First-principles data

At the DFT-r2SCAN level, Pb (space group Im-3m) (-0.5% uniaxial strain along [001]) shows a ρ of 11.07 g/cm^3, a mean nearest-neighbour distance of 3.431 Å, a shortest bond length from Pb to its first coordination sphere of 3.431 Å, a longest Pb–neighbour distance in the first coordination sphere of 3.431 Å and an average strain perpendicular to the loading direction of 0.360 %. When unstrained Pb (Fm-3m) is measured, the density is 11.36 g/cm³ (293 K, rolled). At the DFT-PBEsol level, Fe1 Pd3 Pt4 (space group I4/mmm, #139) shows a ρ of 16.58 g/cm^3, a mean nearest-neighbour distance of 2.701 Å, a cell length a of 3.868 Å, a unit-cell parameter c of 15.47 Å and a mean Fe-site bond distance (CN = 12) of 2.705 Å. According to DFT-PBEsol, Ge3 S4 Sn1 (space group R$\bar{3}$m, #166) has a ρ of 4.798 g/cm^3, a mean nearest-neighbour distance of 2.701 Å, a cell length a of 3.835 Å, a unit-cell parameter c of 37.89 Å and a mean S-site bond distance (CN = 6) of 2.721 Å. At the DFT-r2SCAN level, Au1 Cu1 Hg1 Sn1 Te4 (space group I$\bar{4}$, #82) shows a ρ of 7.138 g/cm^3, a mean nearest-neighbour distance of 2.657 Å, a cell length a of 6.367 Å, a unit-cell parameter c of 12.51 Å and a mean Au-site bond distance (CN = 4) of 2.734 Å. At the DFT-PBEsol level, LiFeSe2 (space group I41/amd) shows a ρ of 5.430 g/cm^3, a mean nearest-neighbour distance of 2.416 Å, a cell length a of 5.047 Å, a unit-cell parameter c of 10.60 Å and a mean Se-site bond distance (CN = 6) of 2.576 Å. At the r2SCAN+rVV10 level, Fe1 Mo1 O6 Te1 (space group P2$_{1}$2$_{1}$2, #18) (remark: not the ground state) shows a ρ of 5.343 g/cm^3, a mean nearest-neighbour distance of 1.848 Å, a cell length a of 5.004 Å, a lattice constant b of 5.278 Å, a unit-cell parameter c of 8.834 Å and a mean Fe-site bond distance (CN = 6) of 2.139 Å. At the DFT-HSE06 level, Na1 Sb1 Te2 (space group Amm2, #38) (50% unlike-species pairs, P1 ordering) shows a ρ of 5.277 g/cm^3, a mean nearest-neighbour distance of 3.012 Å, a cell length a of 8.961 Å, a lattice constant b of 8.942 Å and a unit-cell parameter c of 12.56 Å. Experiment gives Na1 Sb1 Te2 (cubic, Fm-3m) a density of 5.24 g/cm³ (calculated from lattice parameters; quenched, metastable). According to DFT-r2SCAN, Hf1 P4 Sr2 Zr1 (space group Cmmm, #65) (62% unlike-species pairs, P2/m ordering) has a ρ of 5.283 g/cm^3 and a mean nearest-neighbour distance of 2.779 Å. At the DFT-PBEsol level, Mg1 Pb2 S4 Zn1 (space group I$\bar{4}$, #82) (at 4 GPa) shows a ρ of 6.189 g/cm^3, a mean nearest-neighbour distance of 2.446 Å, a shortest bond length from Pb to its first coordination sphere of 2.812 Å and a longest Pb–neighbour distance in the first coordination sphere of 2.871 Å. At the DFT-r2SCAN level, Nb3TiSi2Sn2 (space group P-3m1) (P-3m1 order with 20% unlike pairs) shows a ρ of 6.758 g/cm^3, a mean nearest-neighbour distance of 2.592 Å, a cell length a of 3.627 Å and a unit-cell parameter c of 26.76 Å. At the DFT-PBEsol level, Ir2 Pd1 Si2 (space group P$\bar{3}$m1, #164) shows a ρ of 12.71 g/cm^3, a mean nearest-neighbour distance of 2.426 Å, a cell length a of 4.031 Å, a unit-cell parameter c of 5.078 Å and a mean Pd-site bond distance (CN = 6) of 2.554 Å. According to DFT-PBEsol, Cl3 Cs1 (space group R$\bar{3}$m, #166) has a ρ of 2.088 g/cm^3, a mean nearest-neighbour distance of 2.576 Å, a cell length a of 5.657 Å and a mean Cs-site bond distance (CN = 6) of 3.463 Å. According to DFT-r2SCAN, Ag2 Se2 Sn1 Te2 Zn1 (space group C2, #5) has a ρ of 5.798 g/cm^3, a mean nearest-neighbour distance of 2.586 Å, a cell length a of 14.17 Å, a lattice constant b of 6.034 Å, a unit-cell parameter c of 6.005 Å and a β angle of the conventional unit cell of 114.9 °. According to HSE06+D3, Li1 O1 Tl1 (space group P6$_{3}$mc, #186) has a ρ of 7.769 g/cm^3, a mean nearest-neighbour distance of 2.156 Å, a cell length a of 3.271 Å, a unit-cell parameter c of 10.49 Å and a shortest interatomic distance involving Tl of 2.468 Å. At the r2SCAN+D3(BJ) level, C1 Cl3 F3 Ge1 (space group C2/m, #12) shows a ρ of 2.377 g/cm^3, a mean nearest-neighbour distance of 1.714 Å, a cell length a of 11.97 Å, a lattice constant b of 9.344 Å, a unit-cell parameter c of 6.204 Å and a β angle of the conventional unit cell of 92.63 °. At the rVV10 level, VSn3Se5Te3 (space group P3m1) shows a ρ of 5.888 g/cm^3, a mean nearest-neighbour distance of 2.790 Å, a cell length a of 3.946 Å, a unit-cell parameter c of 24.78 Å and a mean Sn-site bond distance (CN = 6) of 2.857 Å. At the DFT-PBEsol level, Mg1 Mn8 Ta3 (space group P3m1, #156) shows a ρ of 11.06 g/cm^3, a mean nearest-neighbour distance of 2.462 Å, a cell length a of 4.729 Å, a unit-cell parameter c of 7.806 Å and a mean Mg-site bond distance (CN = 16) of 2.805 Å. At the DFT-r2SCAN level, Ga5 S4 Se1 (space group Immm, #71) shows a ρ of 5.032 g/cm^3, a mean nearest-neighbour distance of 2.582 Å, a cell length a of 3.688 Å, a lattice constant b of 5.314 Å, a unit-cell parameter c of 18.72 Å and a mean Ga-site bond distance (CN = 6) of 2.638 Å. According to r2SCAN+rVV10, Nb1 Pt2 S8 Ti1 (space group C2/m, #12) has a ρ of 5.619 g/cm^3, a mean nearest-neighbour distance of 2.415 Å, a cell length a of 23.09 Å, a lattice constant b of 3.471 Å, a unit-cell parameter c of 6.015 Å and a β angle of the conventional unit cell of 105.1 °. At the DFT-HSE06 level, Cd1 Cu2 Si1 Te4 (space group C2, #5) shows a ρ of 5.686 g/cm^3 and a mean nearest-neighbour distance of 2.595 Å. In the lab, Cd1 Cu2 Si1 Te4 (tetragonal, I-42m) shows a density of 5.8811 g/cm³ (calculated from X-ray cell). According to DFT-PBEsol, Bi1 Hf2 Sb1 Ti2 (space group I4mm, #107) has a ρ of 10.73 g/cm^3, a mean nearest-neighbour distance of 2.839 Å, a cell length a of 3.954 Å, a unit-cell parameter c of 15.51 Å and a mean Hf-site bond distance (CN = 5) of 2.904 Å. According to DFT-r2SCAN, C5 Nb1 Si3 W1 (space group P3m1, #156) has a ρ of 6.010 g/cm^3, a mean nearest-neighbour distance of 1.932 Å, a cell length a of 3.134 Å, a unit-cell parameter c of 13.68 Å and a mean Nb-site bond distance (CN = 4) of 2.075 Å. At the DFT-PBEsol level, Cl6 Cu1 In1 Ti1 (space group P312, #149) shows a ρ of 3.254 g/cm^3, a mean nearest-neighbour distance of 2.442 Å, a cell length a of 6.301 Å and a mean Cu-site bond distance (CN = 6) of 2.460 Å. According to DFT-r2SCAN, Sr2ZrSnO6 (space group C2/m) has a ρ of 5.877 g/cm^3, a mean nearest-neighbour distance of 2.153 Å, a cell length a of 9.970 Å, a lattice constant b of 5.773 Å, a unit-cell parameter c of 5.799 Å and a β angle of the conventional unit cell of 125.4 °.